PET-MAD-S 1.6 (machine-learned potential) gives WTiZrSnS8 in P-1, triclinic a shear modulus (Hill average) of 26.13 GPa, a Young's modulus (Hill average) of 62.75 GPa, a highest zone-centre vibration of the computed cell of 366.1 cm⁻¹, a Poisson's ratio (Hill average) of 0.201, a longitudinal speed of sound in a polycrystal of 3.986 km/s and a transverse speed of sound in a polycrystal of 2.439 km/s.
PET-OMAD-S (machine-learned potential) predicts that Pd3In in Pm-3m, cubic has a shear modulus (Hill average) of 42.73 GPa, a Young's modulus (Hill average) of 117.5 GPa, an elastic constant C11 of 183.4 GPa, an elastic constant C12 of 143.3 GPa, an elastic constant C44 of 70.48 GPa and a Poisson's ratio (Hill average) of 0.375.
PET-OMAD-S (machine-learned potential) gives ZnWN2 in P6_3/mmc, hexagonal a shear modulus (Hill average) of 87.15 GPa, a Young's modulus (Hill average) of 236.3 GPa, an elastic constant C11 of 512.2 GPa, an elastic constant C12 of 215.4 GPa, an elastic constant C13 of 138.8 GPa and an elastic constant C33 of 458.5 GPa.
PET-OMat-S (machine-learned potential) gives MgPd2Ag in Fm-3m, cubic a shear modulus (Hill average) of 26.27 GPa, a Young's modulus (Hill average) of 73.07 GPa, an elastic constant C11 of 117.4 GPa, an elastic constant C12 of 108.5 GPa, an elastic constant C44 of 67.64 GPa and a Poisson's ratio (Hill average) of 0.391.
PET-MAD-S 1.6 (machine-learned potential) predicts that ordered Mg0.8Zn0.2S0.4Te0.6 in R3m, rhombohedral has a shear modulus (Hill average) of 18.96 GPa, a Young's modulus (Hill average) of 49.85 GPa, an elastic constant C11 of 74.53 GPa, an elastic constant C12 of 31.05 GPa, an elastic constant C13 of 27.24 GPa and an elastic constant C33 of 83.51 GPa.
DFT (PBEsol) predicts that YBiO4 in C2/c has a shear modulus (Hill average) of 58.93 GPa, a Young's modulus (Hill average) of 154.5 GPa, a Poisson's ratio (Hill average) of 0.311, a longitudinal speed of sound in a polycrystal of 5.290 km/s and a transverse speed of sound in a polycrystal of 2.771 km/s.
PET-OMAD-S (machine-learned potential) gives Pt4Al7Sn in P-43m, cubic a shear modulus (Hill average) of 37.13 GPa, a Young's modulus (Hill average) of 101.3 GPa, a highest zone-centre vibration of the computed cell of 318.0 cm⁻¹, an energy of mixing from PtSn2 and PtAl2 in the Fm-3m structure of 3.465 meV/atom, a Poisson's ratio (Hill average) of 0.364 and a longitudinal speed of sound in a polycrystal of 4.519 km/s.
PET-OMat-S (machine-learned potential) gives Sc3Co6CdIn2 in C2/m, monoclinic a shear modulus (Hill average) of 54.79 GPa, a Young's modulus (Hill average) of 143.4 GPa, a highest zone-centre vibration of the computed cell of 252.2 cm⁻¹, an energy of mixing from ScCo2In and ScCo2Cd in the P4/mmm structure of 0.098 meV/atom, a Poisson's ratio (Hill average) of 0.308 and a longitudinal speed of sound in a polycrystal of 5.072 km/s.
PET-OMAD-S (machine-learned potential) predicts that Zn3S2Te in R3m, rhombohedral has a shear modulus (Hill average) of 26.98 GPa, a Young's modulus (Hill average) of 70.77 GPa, an elastic constant C11 of 100.9 GPa, an elastic constant C12 of 45.72 GPa, an elastic constant C13 of 37.74 GPa and an elastic constant C33 of 120.2 GPa.
vdW-DF2 predicts that Cs3SO4F in P-43m, cubic has a shear modulus (Hill average) of 12.96 GPa, a Young's modulus (Hill average) of 34.35 GPa, an elastic constant C11 of 49.03 GPa, an elastic constant C12 of 24.69 GPa and an elastic constant C44 of 13.51 GPa.
MACE-MPA-0 (machine-learned potential) predicts that CdHg2In3Sb3Se3 in Cm, monoclinic has a shear modulus (Hill average) of 15.02 GPa, a Young's modulus (Hill average) of 39.96 GPa, a Poisson's ratio (Hill average) of 0.330, a longitudinal speed of sound in a polycrystal of 3.140 km/s, a transverse speed of sound in a polycrystal of 1.581 km/s and an elastic Debye temperature of 163.5 K.
MACE-MPA-0 (machine-learned potential) gives ordered Al0.5In0.5S in R-3m, rhombohedral a shear modulus (Hill average) of 15.39 GPa, a Young's modulus (Hill average) of 42.02 GPa, an elastic constant C11 of 105.8 GPa, an elastic constant C12 of 41.65 GPa, an elastic constant C13 of 19.79 GPa and an elastic constant C33 of 96.14 GPa.
PET-OMat-S (machine-learned potential) gives WNb3Si3Ge in Pm a shear modulus (Hill average) of 38.74 GPa, a Young's modulus (Hill average) of 107.6 GPa, a Poisson's ratio (Hill average) of 0.389, a longitudinal speed of sound in a polycrystal of 5.205 km/s, a transverse speed of sound in a polycrystal of 2.217 km/s and an elastic Debye temperature of 294.2 K.
MACE-MPA-0 (machine-learned potential) gives ordered Mg0.5Zn0.25Cd0.25Se in I-4, tetragonal a shear modulus (Hill average) of 18.16 GPa, a Young's modulus (Hill average) of 48.20 GPa, an elastic constant C11 of 60.12 GPa, an elastic constant C12 of 39.21 GPa, an elastic constant C13 of 39.64 GPa and an elastic constant C33 of 61.00 GPa.
PET-OMAD-S (machine-learned potential) predicts that TaW2Nb in F-43m has a shear modulus (Hill average) of 67.29 GPa, a Young's modulus (Hill average) of 183.6 GPa, an elastic constant C11 of 318.7 GPa, an elastic constant C12 of 179.3 GPa, an elastic constant C44 of 65.73 GPa and a Poisson's ratio (Hill average) of 0.364.
PET-OMat-S (machine-learned potential) gives Cs2CaMgAs2 in P-4m2, tetragonal a shear modulus (Hill average) of 11.74 GPa, a Young's modulus (Hill average) of 29.17 GPa, an elastic constant C11 of 42.99 GPa, an elastic constant C12 of 13.70 GPa, an elastic constant C13 of 11.22 GPa and an elastic constant C33 of 21.72 GPa.